According to DFT-PBEsol, MgCd<sub>3</sub>Zn<sub>2</sub>S<sub>6</sub> in P3m1, trigonal has an E<sub>form</sub> of -0.79 eV per atom.

At the DFT-PBE level, Na<sub>3</sub>SeS<sub>2</sub> in P4/mmm, tetragonal shows an E<sub>form</sub> of -0.60 eV per atom.

According to MACE-MPA-0 (machine-learned potential), InBN2 in R3m has an E<sub>form</sub> of 0.14 eV per atom.

According to DFT-PBE, BaFe2HfO6 in R3 has an E<sub>form</sub> of -2.20 eV per atom.

At the DFT (LDA) level, Ga<sub>3</sub>P<sub>2</sub>As in I-4m2, tetragonal shows an E<sub>form</sub> of -0.39 eV per atom.

According to rev-vdW-DF2, ZrSn<sub>2</sub>S<sub>3</sub>Se<sub>3</sub> in P3m1, trigonal has an E<sub>form</sub> of -0.76 eV per atom.

At the DFT-r2SCAN level, W<sub>3</sub>TaSi<sub>5</sub> in Cm, monoclinic shows an E<sub>form</sub> of -0.22 eV per atom.

At the PET-OMat-S (machine-learned potential) level, BaAg<sub>2</sub>SnSe<sub>4</sub> in I222, orthorhombic shows an E<sub>form</sub> of -0.74 eV per atom.

At the DFT (LDA) level, ZrTa in R-3m, rhombohedral (remark: doubtful: it includes the strain energy of another functional's geometry) shows an E<sub>form</sub> of 0.27 eV per atom.

At the DFT-PBEsol level, Zr2PtNiSn2 in R3m shows an E<sub>form</sub> of -0.90 eV per atom.

At the PBE+D3 level, In<sub>2</sub>Ga<sub>4</sub>As<sub>5</sub>Sb in P3m1, trigonal shows an E<sub>form</sub> of -0.24 eV per atom.

At the PBE+U level, NaCrSn<sub>2</sub>O<sub>6</sub> in C2/c, monoclinic shows an E<sub>form</sub> of -2.06 eV per atom.

According to PET-OMAD-S (machine-learned potential), rock-salt RbCl in Fm-3m has an E<sub>form</sub> of -1.98 eV per atom. Experimentally, RbCl (Fm-3m) has a formation enthalpy of -430.5 kJ/mol (298 K).

According to RPBE, Be2ZnCd3SSe5 in P3m1 has an E<sub>form</sub> of -0.55 eV per atom.

According to PBE+D3(BJ), InVP2I2 in P-6m2 has an E<sub>form</sub> of -0.28 eV per atom.

At the DFT-PBE level, Ag2ZrWO6 in R-3 shows an E<sub>form</sub> of -1.89 eV per atom.

According to DFT-PBEsol, Ti<sub>3</sub>VSi<sub>3</sub>Ge in Pm, monoclinic (remark: doubtful: it includes the strain energy of another functional's geometry) has an E<sub>form</sub> of -0.68 eV per atom.

At the DFT-PBE level, Au<sub>3</sub>CdNiSe<sub>4</sub> in P-43m, cubic shows an E<sub>form</sub> of 0.01 eV per atom.

At the DFT-PBEsol level, Au<sub>4</sub>NCl in I-4m2, tetragonal shows an E<sub>form</sub> of 0.58 eV per atom.

At the DFT-PBE level, Na<sub>2</sub>TaNbO<sub>6</sub> in Pm, monoclinic (remark: doubtful: it includes the strain energy of another functional's geometry) shows an E<sub>form</sub> of -2.56 eV per atom.

According to PBE+U, LiMn<sub>3</sub>F<sub>7</sub> in C2/c, monoclinic has an E<sub>form</sub> of -2.88 eV per atom.

At the MACE-MPA-0 (machine-learned potential) level, MgY<sub>2</sub>O<sub>4</sub> in I4/mmm, tetragonal shows an E<sub>form</sub> of -3.22 eV per atom.

At the SevenNet-0 (machine-learned potential) level, Ba<sub>2</sub>HfZrO<sub>6</sub> in P4/mmm, tetragonal shows an E<sub>form</sub> of -3.35 eV per atom.

At the rSCAN level, Fe<sub>6</sub>Co<sub>5</sub>Pt in Pmmm, orthorhombic (remark: doubtful: it includes the strain energy of another functional's geometry) shows an E<sub>form</sub> of -0.19 eV per atom.

According to DFT-PBEsol, copper dialuminide in I4/mmm, tetragonal has an E<sub>form</sub> of -0.09 eV per atom. In experiments on CuAl2 (I4/mcm), the formation enthalpy is -9.75 kcal/mol (298 K).

At the DFT-PBE level, Pt<sub>7</sub>FeNi<sub>8</sub> in Fmmm, orthorhombic shows an E<sub>form</sub> of -0.11 eV per atom.

According to DFT (LDA), Fe<sub>2</sub>PtNi in Pmm2, orthorhombic (remark: doubtful: it includes the strain energy of another functional's geometry) has an E<sub>form</sub> of -0.10 eV per atom.

According to MACE-MPA-0 (machine-learned potential), PbCdTe<sub>2</sub> in R-3m, rhombohedral has an E<sub>form</sub> of -0.37 eV per atom.

At the DFT-PBE level, WNi in P4/mmm, tetragonal shows an E<sub>form</sub> of 0.07 eV per atom.

At the DFT-PBEsol level, ScBN<sub>2</sub> in P-6m2, hexagonal shows an E<sub>form</sub> of -0.27 eV per atom.

According to DFT (LDA), MgCuPCl in R3m, rhombohedral (remark: doubtful: it includes the strain energy of another functional's geometry) has an E<sub>form</sub> of -0.73 eV per atom.

At the DFT-PBEsol level, Zn<sub>6</sub>SSe<sub>5</sub> in Cm, monoclinic (remark: doubtful: it includes the strain energy of another functional's geometry) shows an E<sub>form</sub> of -0.69 eV per atom.